A surface W atom (bonded to 10 W, and to Hf of the adsorbate; 0.1 Å below the adsorbate-free surface's top heavy atom) beside intact adsorbed HfF4 on clean W(110) (surface concentration Γ = 0.88 nm⁻²) was studied in r2SCAN on r2SCAN+rVV10 geometries, where its Bader charge on W in the ground state equals -0.33 e and its q_Bader(W) with the core hole (hole charge included) equals -0.95 e.